Computed values

formula, symmetry, case, theory, remark, lowest eigenvalue of the saddle-point elastic dipole tensor relative to the orientation-averaged ground state (positive for lattice expansion) [eV], "intermediate principal component of the activation elastic dipole, saddle point minus orientation-averaged ground state (positive if it expands the crystal) [eV]", largest principal value of the saddle-point elastic dipole tensor relative to the orientationally averaged ground-state dipole tensor (positive for lattice expansion) [eV]
beta-Si3N4, P63/m, "Cr migration by the interstitial mechanism, path: the lowest for long-range travel along one line, charge +1", r2SCAN, the supercell may bias an open shell's anisotropy; not checked against measurements, -0.7, 0.5, 0.5
GaN (gallium nitride), -, "cobalt diffusing interstitially, path: the lowest for long-range travel within one plane, charge +2", HSE06, the supercell may bias an open shell's anisotropy; not checked against measurements, -0.2, 5.2, 11.8